ωB97M-V//r2SCAN+rVV10 gives adsorbed HBr on a fluorinated wz-ZnO (10-10) surface carrying 11.9 F atoms per nm² (coverage 0.75 per nm², reacted: split into Br (on Zn) and H (on O), 1 Br-H bond opened) (remark: not checked against measurements; the surface is metastable, as it has a lower form; other products may be lower) an energy change on reactive adsorption of the gas-phase molecule (negative if exothermic) of -1.46 eV.

ωB97M-V//r2SCAN+rVV10 gives MoO2Cl2 adsorbed on fluorinated rutile SnO2(110) with 4.7 terminal and 4.7 bridging F per nm² (coverage 0.78 per nm², reacted: MoO2FCl2 (with F from the surface, on F and Sn)) (remark: not checked against measurements; depends on the slab's thickness; other products may be lower) an energy change on reactive adsorption of the gas-phase molecule (negative if exothermic) of -0.72 eV.

r2SCAN+rVV10 gives SiMe3(NHSiMe3) adsorbed on bare RuAl(110) (coverage 1.00 per nm², reacted: split into Si2C5H16N (on Ru) and CH3 (on Ru), 1 Si-C bond opened) (remark: this method missed its lab check; other products may be lower) an energy change on reactive adsorption of the gas-phase molecule (negative if exothermic) of -2.08 eV.

rev-vdW-DF2 gives SiMe3Cl adsorbed on bare θ-TaN(0001), ending in Ta (coverage 1.12 per nm², reacted: split into SiC2H6 (on Ta), CH3 (on Ta) and Cl (on Ta), 1 Si-C and 1 Si-Cl bonds opened) (remark: the same calculation in r2SCAN+rVV10 missed its lab check; the surface is metastable, as it has a lower form; other products may be lower) an energy change on reactive adsorption of the gas-phase molecule (negative if exothermic) of -3.40 eV.

rev-vdW-DF2//r2SCAN+rVV10 predicts that NH2 adsorbed on Si(100)-(2×1), with one NH2 and one H on each dimer, and every NH2 on the same side of the row (coverage 0.85 per nm², reacted: its N on 2 Si, inserted into a surface bond, and in the surface 1 Si-Si bond opened) (remark: not checked against measurements; electrons probably enter the slab's conduction band, so it's sensitive to the cell and method; other products may be lower) has an energy change on reactive adsorption of the gas-phase molecule (negative if exothermic) of -2.46 eV.

RPBE gives SiH4 adsorbed on the clean Ni(100) surface (coverage 1.04 per nm², reacted: split into SiH (on Ni) and 3 × H (on Ni), 3 Si-H bonds opened) (remark: the same calculation in r2SCAN+rVV10 missed its lab check) an energy change on reactive adsorption of the gas-phase molecule (negative if exothermic) of -2.31 eV.

HSE06-D3//r2SCAN+rVV10 gives dicobalt hexacarbonyl tert-butylacetylene adsorbed on bare monoclinic ZrO2(-111) (coverage 0.75 per nm², reacted: 2 of its O on 1 Zr, 1 of its Co on 1 O, rearranged, and in the adsorbate 1 Co-C bond opened and 1 C-C and 1 Co-C bonds formed) (remark: not checked against measurements; other products may be lower) an energy change on reactive adsorption of the gas-phase molecule (negative if exothermic) of -2.31 eV.

r2SCAN+rVV10 predicts that clean anatase TiO2(101) with adsorbed WOCl4 (coverage 0.86 per nm², reacted: split into WOCl3 (on O and Ti) and Cl (on Ti), 1 W-Cl bond opened) (remark: not checked against measurements; other products may be lower) has an energy change on reactive adsorption of the gas-phase molecule (negative if exothermic) of -1.82 eV.

rev-vdW-DF2 gives Ta(NtBu)(NEt2)3 adsorbed on TiN(111), with a full layer of O in the places of the next N, and H on one O in three (coverage 0.62 per nm², reacted: TaC16H40N4 (with H from the surface, unbound)) (remark: not checked against measurements; an idealized termination; other products may be lower) an energy change on reactive adsorption of the gas-phase molecule (negative if exothermic) of -1.72 eV.

rev-vdW-DF2 gives SiH4 adsorbed on the clean Rh(111) surface (coverage 1.01 per nm², reacted: split into SiH (on Rh) and 3 × H (on Rh), 3 Si-H bonds opened) (remark: the same calculation in r2SCAN+rVV10 missed its lab check) an energy change on reactive adsorption of the gas-phase molecule (negative if exothermic) of -3.46 eV.

RPBE-D3//r2SCAN+rVV10 gives B2H6 adsorbed on bare bixbyite-structured Y2O3(111) (coverage 0.52 per nm², reacted: split into BH4 (on Y) and BH2 (on O), 2 B-H bonds opened) (remark: not checked against measurements; other products may be lower) an energy change on reactive adsorption of the gas-phase molecule (negative if exothermic) of -2.36 eV.

rev-vdW-DF2 gives Si(nPr)Cl3 adsorbed on bare RuO2(110) (coverage 0.85 per nm², reacted: split into SiC3H7Cl2 (on O and Ru) and Cl (on Ru), 1 Si-Cl bond opened) (remark: the same calculation in r2SCAN+rVV10 missed its lab check; other products may be lower) an energy change on reactive adsorption of the gas-phase molecule (negative if exothermic) of -3.02 eV.

vdW-DF2 gives AlMe3 adsorbed on Mo(110), with half a layer of O in threefold hollows (2×1) (coverage 0.89 per nm², reacted: split into AlC2H6 (on O) and CH3 (on Mo), 1 Al-C bond opened) (remark: not checked against measurements; counts from the monomer, though the vapour can be largely dimers; other products may be lower) an energy change on reactive adsorption of the gas-phase molecule (negative if exothermic) of -1.83 eV.

ωB97M-V//r2SCAN+rVV10 predicts that SiH3(NiPr2) on the bare surface of amorphous InGaZnO4 (coverage 0.86 per nm², reacted: split into SiC6H16N (on Ga and O) and H (on Zn), 1 Si-H bond opened) (remark: not checked against measurements; one small patch, and a learned potential made the glass; other products may be lower) has an energy change on reactive adsorption of the gas-phase molecule (negative if exothermic) of -3.16 eV.

HSE06-D3//r2SCAN+rVV10 gives NH3 adsorbed on chlorinated α-Al2O3(0001), with 5.1 terminal Cl and 5.1 bridging OH per nm² (coverage 0.73 per nm², reacted: NH4 (with H from the surface, unbound)) (remark: not checked against measurements; other products may be lower) an energy change on reactive adsorption of the gas-phase molecule (negative if exothermic) of -1.72 eV.

ωB97M-V//r2SCAN+rVV10 predicts that NH2 adsorbed on amorphous HfO2 with 6.7 OH per nm² (coverage 0.84 per nm², reacted: NH3 (with H from the surface, on Hf)) (remark: not checked against measurements; one small patch, and a learned potential made the glass; other products may be lower) has an energy change on reactive adsorption of the gas-phase molecule (negative if exothermic) of -0.84 eV.